crystal, system, theory, remark, thermodynamic energy threshold E_thr at 0 K [eV]
polar dissociation of an isolated AsH(SiH3) molecule by electron impact to isomerized As(SiH3)⁺ and H⁻, -, r2SCAN-D4//ωB97X-D3(BJ), not checked against measurements, 10.55
gas-phase Fe(NO)⁺ production via e⁻ + Fe(NO)2 → Fe(NO)⁺ + NO + 2e⁻, -, CCSD(T)//ωB97X-D3(BJ), not checked against measurements, 9.28
gas-phase ion-pair formation e⁻ + InMe2(tBu) → InMe(tBu)⁺ + CH3⁻ + e⁻, -, PBE0-D3(BJ)//ωB97X-D3(BJ), not checked against measurements, 8.23
dipolar dissociation (DD) channel e⁻ + NiHI → H⁻ + [NiI]⁺ + e⁻ (gas phase), -, PBE0-D3(BJ)//ωB97X-D3(BJ), not checked against measurements; a ground state's spin is unsure, 10.02
the gas-phase dissociative electron attachment e⁻ + Co(CO)2 → Co(CO)⁻ + CO, -, ωB97M-V//ωB97X-D3(BJ), not checked against measurements; the double hybrid and the other functionals disagree; spin-contaminated, 0.98
gas-phase dissociative ionization e⁻ + In(CH2Ph)Cl2 → In(CH2Ph)Cl + Cl⁺ + 2 e⁻, -, B2GP-PLYP-D3(BJ)//ωB97X-D3(BJ), not checked against measurements, 16.61
the gas-phase ion-pair formation e⁻ + MoCl4 → MoCl3⁺ + Cl⁻ + e⁻, -, r2SCAN-D4//ωB97X-D3(BJ), not checked against measurements, 8.86
gas-phase dissociative electron attachment e⁻ + AlCpCl → AlCp + Cl⁻, -, PBE0-D3(BJ)//ωB97X-D3(BJ), not checked against measurements, -0.64
gas-phase dissociative ionization e⁻ + InMe2(OH) → InMe(OH) + CH3⁺ + 2 e⁻, -, r2SCAN-D4//ωB97X-D3(BJ), not checked against measurements, 12.48
electron-induced dipolar dissociation of gaseous BCl2(OSiH3) into BCl2⁺ and SiH3O⁻, -, PBE0-D3(BJ)//ωB97X-D3(BJ), not checked against measurements, 10.58
gas-phase dissociative ionization e⁻ + SbH2(OiPr) → SbH2 + OiPr⁺ (rearranged) + 2 e⁻, -, B2GP-PLYP-D3(BJ)//ωB97X-D3(BJ), not checked against measurements, 8.41
gas-phase dissociative electron attachment e⁻ + SiPhF2 → SiPhF⁻ + F, -, PBE0-D3(BJ)//ωB97X-D3(BJ), not checked against measurements, 4.08
the gas-phase dissociative electron attachment e⁻ + Ga(OH2) → Ga⁻ + H2O, -, PBE0-D3(BJ)//ωB97X-D3(BJ), not checked against measurements; an atom's spin-orbit lowering may be too small, -0.12
gas-phase dissociative electron attachment e⁻ + SnEtCl2 → SnEtCl⁻ + Cl, -, PBE0-D3(BJ)//ωB97X-D3(BJ), not checked against measurements, 1.44
gas-phase electron-impact dissociative ionization Bi(NH2) + e⁻ → Bi⁺ + NH2 + 2e⁻, -, PBE0-D3(BJ)//ωB97X-D3(BJ), not checked against measurements; an atom's spin-orbit lowering may be too small, 9.39
gas-phase dissociative electron attachment e⁻ + SiMe3(NC4H8) → SiMe3⁻ + NC4H8, ligand: pyrrolidino, B2GP-PLYP-D3(BJ)//ωB97X-D3(BJ), not checked against measurements, 3.27
the gas-phase dissociative electron attachment e⁻ + MgH(NH2) → Mg(NH2)⁻ + H, -, B2GP-PLYP-D3(BJ)//ωB97X-D3(BJ), not checked against measurements, 1.92
the gas-phase dissociative electron attachment e⁻ + SbCl2(SMe) → SbCl2 + SMe⁻, -, PBE0-D3(BJ)//ωB97X-D3(BJ), not checked against measurements, 0.82
the gas-phase dissociative electron attachment e⁻ + SnMeEt → SnMe + C2H5⁻, -, B2GP-PLYP-D3(BJ)//ωB97X-D3(BJ), not checked against measurements, 2.49
the gas-phase dissociative electron attachment e⁻ + AlH(NCO) → AlH + NCO⁻, -, r2SCAN-D4//ωB97X-D3(BJ), not checked against measurements, 0.71
gas-phase ion-pair formation e⁻ + SnH2Ph → SnHPh⁺ + H⁻ + e⁻, -, ωB97M-V//ωB97X-D3(BJ), not checked against measurements, 9.01
gas-phase ion-pair formation e⁻ + InMe(vinyl) → In(vinyl)⁺ + CH3⁻ + e⁻, -, r2SCAN-D4//ωB97X-D3(BJ), not checked against measurements, 8.52
dissociative electron capture by gaseous CCl2I2 to give CClI2 + Cl⁻, -, PBE0-D3(BJ)//ωB97X-D3(BJ), not checked against measurements, -0.79
gas-phase dissociative ionization e⁻ + Zr(MeCp)Me → ZrMe + MeCp⁺ + 2 e⁻, -, PBE0-D3(BJ)//ωB97X-D3(BJ), not checked against measurements; a ground state's spin is unsure, 12.46
gas-phase ion-pair formation e⁻ + Sn(allyl) → Sn⁺ + allyl⁻ + e⁻, -, PBE0-D3(BJ)//ωB97X-D3(BJ), not checked against measurements, 8.80
"dissociative (e,2e) reaction of gas-phase InCl3(CO) leading to neutral InCl2(CO) and the Cl⁺ ion", -, B2GP-PLYP-D3(BJ)//ωB97X-D3(BJ), not checked against measurements, 16.66
the gas-phase dissociative electron attachment e⁻ + PMe2(NEt2) → PMe(NEt2)⁻ + CH3, -, r2SCAN-D4//ωB97X-D3(BJ), not checked against measurements, 2.20
"dissociative attachment of a free electron to LaCl3 (gas phase, products LaCl2⁻ and Cl)", -, PBE0-D3(BJ)//ωB97X-D3(BJ), not checked against measurements, 4.11
the gas-phase dissociative electron attachment e⁻ + nPrCHO → CH2CH2CHO + CH3⁻, parent molecule: butanal, r2SCAN-D4//ωB97X-D3(BJ), not checked against measurements, 3.52
"dissociative (e,2e) reaction of gas-phase MoO(OH)2 leading to neutral Mo(OH)2 and the O⁺ ion", -, CCSD(T)//ωB97X-D3(BJ), not checked against measurements; a large triples correction; a ground state's spin is unsure, 20.31
gas-phase dissociative ionization e⁻ + TiCl3(OtBu) → TiCl2(OtBu) + Cl⁺ + 2 e⁻, -, PBE0-D3(BJ)//ωB97X-D3(BJ), not checked against measurements, 16.96
the gas-phase ion-pair formation e⁻ + CrO(OH) → CrO⁺ + OH⁻ + e⁻, -, CCSD(T)//ωB97X-D3(BJ), not checked against measurements; some of this molecule's thresholds have a large triples correction; spin-contaminated, 11.16